Simulation summary

Crystal & Symmetry & Theory & Formation enthalpy [eV atom⁻¹] \\
\hline
rhombohedral Cd3Mg2S3Se2 & No. 160 & DFT (PBEsol) & -0.9 \\